Simulation summary

At the CCSD(T)//ωB97X-D3(BJ) level, gaseous Ge(NH2) (name: amidogermanium) (remark: not checked against measurements) shows a VIE of 6.90 eV, an adiabatic ionization energy of 6.85 eV, an AEA of 0.23 eV and a vertical photodetachment energy of the anion of 0.53 eV. According to r2SCAN+rVV10, the reaction Si-Si + HF → Si-F + H-Si of one molecule with one Si-Si bond in Si40O70 model of amorphous SiOₓ with x = 1.75 (at one 2.38 Å bond picked as typical, with the attacked Si bonded to 3 O and 1 Si, and the leaving Si to 3 O and 1 Si at angles of 109°, 110° and 117° to the bond, at the transition state) (remark: the glass is a bond-switching model; other bonds change too) has a Bader effective charge of the Si being attacked of 3.08 e, a Bader charge on the leaving Si atom of 2.64 e, a Bader charge on the F atom of the molecule of -0.74 e and a Bader charge of the transferred hydrogen of -0.11 e. At the LAK with a full core hole on r2SCAN geometries level, an O atom (neighbours Zn at 1.86 Å (which has 4 O), In at 2.06 Å (6 O), In at 2.09 Å (6 O)) in a-InGaZnO4 model prepared by cooling at 3 K/ps (undefected host, quenched structure no. 1, broadening width 1 eV, energies corrected to reproduce the experimental peak in ZnO) (remark: not checked against measurements; a learned potential made the glass) shows a X-ray absorption cross-section σ at O K-edge peak 1 of 4 of 1.11 Mb, a σ_abs at O K-edge peak 2 of 4 of 0.61 Mb, an O K-edge XANES intensity at the top of peak 3 of 4 (as a cross section) of 0.55 Mb and an O K-edge XAS intensity at the top of peak 4 of 4 (as a cross section) of 0.47 Mb. According to LAK on r2SCAN geometries, an O atom (bonded to 2 In and 2 Zn; 2.65 Å from the defect) at an O vacancy (charge +2; the missing O was bonded to 1 In, 1 Ga and 2 Zn; nearest metals Zn at 2.1 Å, Zn at 2.2 Å, In at 2.4 Å, Ga at 2.5 Å and In at 3.0 Å) in amorphous In-Ga-Zn-O (In:Ga:Zn = 2:1:3) (remark: such values missed their lab check; a learned potential made the glass) has a ¹⁷O quadrupolar coupling constant C_Q of 1.10 MHz. According to LAK, zirconium lead silicide (Zr5Pb3Si) (space group P63/mcm) (r2SCAN-relaxed structure) has a ballistic conductance per unit area across the (0001) plane of 0.394 ×10¹⁵ S/m², a ballistic conductance per unit area across the (10-10) plane of 0.262 ×10¹⁵ S/m², a ballistic conductance per unit area across the (11-20) plane of 0.267 ×10¹⁵ S/m² and a ballistic conductance per unit area across the (10-11) plane of 0.368 ×10¹⁵ S/m². At the r²SCAN level, a Ga atom (neighbours O at 1.85, 1.86, 1.88 and 1.89 Å; nearest metal Ga at 2.95 Å; 5.09 Å from the defect) at an O vacancy holding one H (charge 0; as H on metal; the missing O was bonded to 1 Ga and 3 Zn; nearest metals Zn at 1.5 Å, Ga at 2.1 Å, Zn at 2.6 Å, Zn at 3.1 Å and Ga at 3.2 Å) in amorphous In-Ga-Zn-O (In:Ga:Zn = 1:3:6) (remark: not checked against measurements; a learned potential made the glass; this method's Ga and In couplings were 30 to 70% too small in two measured radicals; the isotropic part lacks core polarization; this form is never the stable one in HSE06) shows an a_iso for ⁶⁹Ga of 22.3 MHz, a smallest-magnitude principal value of the ⁶⁹Ga hyperfine tensor of 21.2 MHz, a ⁶⁹Ga hyperfine tensor eigenvalue of second-largest magnitude of 21.8 MHz and a largest-magnitude principal component of the gallium-69 hyperfine interaction of 24.0 MHz. According to HSE06, Ga-site Ru in wurtzite GaN (energetically preferred configuration in each charge state) (remark: not checked against measurements) has a transition level ε(+/0) measured from the VBM of 2.44 eV, a shift per unit pressure of the (+1/0) defect level measured from the valence band edge, E_T − E_V of 4 meV/GPa and a pressure coefficient of the (+1/0) transition level relative to the conduction band, as depth below the CBM of 34 meV/GPa. According to r2SCAN+rVV10, the reaction Ta-O + H2O → Ta-OH + H-O of one molecule with one Ta-O bond in Ta2O5 glass (at a typical 2.05 Å bond making Ta–O–Ta angles of 108° and 124°, target Ta bonded to 6 O, leaving O to 3 Ta) (remark: a learned potential made the glass; the attacked bond doesn't fully break; a higher saddle may lie on the way) has a calculated transition-state band gap at Γ of 3.66 eV. According to ωB97M-V/SMD//B3LYP-D4 with 12 explicit outer waters, the aqueous equilibrium [In(C2H7O7P2)(H2O)4]²⁺ ⇌ [In(C2H6O7P2)(H2O)4]⁺ + H⁺ (ligand, in any protonation state: 1-hydroxyethane-1,1-diphosphonate) (remark: this method missed its lab check; the method's mean absolute error on like measurements is 1.6 log units) has a pKa (25 °C) of -0.9 and a standard Gibbs free energy change for the reaction at 25 °C of -5.0 kJ/mol. According to PBEsol, interstitial Cl in β-Ga2O3 (space group C2/m) (in the lowest form on its migration path) (remark: a rival form or path lies close; not checked against measurements) has a relaxation volume in charge state +1 with the Fermi level at the valence band maximum of 19.2 Å^3 and a relaxation volume for q = +1, E_F at the CBM of 26.5 Å^3. At the r2SCAN+rVV10 level, single Cu atom on unsupported 1H-phase MoS2 monolayer with one substitutional O at an upper-face S site (at the saddle point for penetration through the sheet) shows a height above the mid-plane of the sheet of -0.09 Å, a Q_B(Cu) of 0.42 e, an atomic moment of copper by Hirshfeld analysis of 0.06 μ_B, a net spin magnetization of 1 μ_B, a shortest Cu–O distance d_min of 2.00 Å and a shortest Cu–S distance d_min of 2.26 Å. According to RPBE//rev-vdW-DF2, SiH2I2(ads) → SiH2I(ads) + I(ads) on tetragonal MoSi2(112) (Si termination, Si precoverage 16.9 nm⁻²) (surface cell area 1.24 nm²) (remark: the layer has a lower arrangement that the search missed; the surface itself rearranges; counts from the reactant's rearranged layer) has a TS energy vs. gas-phase reactant of 0.64 eV and a transition-state energy relative to that on the clean surface, both referenced to the gas phase of 0.28 eV. According to dielectric-dependent range-separated hybrid r2SCAN, Zn-doped puckered SnSe monolayer, Zn on the Sn sublattice, free-standing (remark: the defect holds the carrier little better than the perfect sheet does; one charge is never the lowest in HSE06 (negative U); such values missed their lab check) has an acceptor ionization energy (0/−) of 1.90 eV, a transition level ε(0/−) measured down from the CBM of 0.29 eV and a (0/-1) charge transition level relative to the vacuum level of -3.19 eV. At the LAK + Landauer transport level, the (10-15) symmetric tilt grain boundary about the [1-210] axis in hcp Hf (remark: the same calculation in r2SCAN missed its lab check) shows a resistance-area product of 2.85 fΩ m², a mean probability of electron backscattering at the interface of 61.0 % and a Landauer G/A of 0.2142 ×10¹⁵ S/m². According to DLPNO-CCSD(T)/CBS//B3LYP-D4 plus ωB97M-V/SMD solvation, the aqueous cleavage of the Si-Ge bond of SiH2(GeH3)-GeH3 (a cluster model of SiGe) by HF (3 further explicit waters, etchant at 1 mol/L, associative path) (remark: this method missed its lab check) has a Gibbs free energy of the reactant complex relative to the separated reactants at 25 °C of 31.2 kJ/mol, a Gibbs energy change from the separated reactants to the first intermediate (adduct) at 25 °C of 90.6 kJ/mol, a G(TS2) − G(separated reactants) for the Si–Ge bond-breaking step at 25 °C of 104.1 kJ/mol, a free energy of intermediate 2, with the bond cleaved and a new group on the centre, relative to the isolated reactants at 25 °C of 98.1 kJ/mol and a ΔG(separated reactants → product complex) at 25 °C of -29.7 kJ/mol. According to scalar-relativistic r2SCAN, the indium–hafnium neutral-atom pair in isolation (best candidate found for the electronic ground state) has an energy gap between the two lowest electronic configurations found at 0.4 Å of 0.15 eV, an energy gap between the two lowest electronic configurations found at 0.45 Å of 0.54 eV, an energy gap between the two lowest electronic configurations found at 0.5 Å of 0.44 eV, an energy gap between the two lowest electronic configurations found at 0.6 Å of 0.02 eV, an energy gap between the two lowest electronic configurations found at 0.7 Å of 0.51 eV and an energy gap between the two lowest electronic configurations found at 0.8 Å of 0.16 eV.